Calculated properties

[ωB97M-V/SMD//B3LYP-D4] third transition state in the aqueous cleavage of the Ge-N bond of GeF3-NH2 (a cluster model of the oxidised surface of a nitride of Ge) by H2O2 (keeping its O-O bond), 3 further explicit waters, etchant at 1 mol/L, associative path; at this point: H transfer: Wiberg bond order between the central Ge and the leaving N = 0.73, IAO net charge q(Ge) of the central atom = 1.84 e, IAO partial charge of the leaving nitrogen atom = -0.89 e
[r2SCAN meta-GGA] niobium arsenide (NbAs) in I4_1md, freestanding 0.69 nm thick membrane with (100) surface orientation, made, 4 atomic layers, with 2.4 F atoms/nm² adsorbed in an ordered layer on the top face, 300 K, current along [010] (remark: not checked against measurements; a slightly lower magnetic state may exist): ballistic conductance per width G/W at -0.2 eV relative to the Fermi level = 3.68 G₀/nm, ballistic conductance per width G/W at -0.1 eV relative to the Fermi level = 2.77 G₀/nm, ballistic conductance per width G/W at +0.1 eV relative to the Fermi level = 3.22 G₀/nm, ballistic conductance per width G/W at +0.2 eV relative to the Fermi level = 3.17 G₀/nm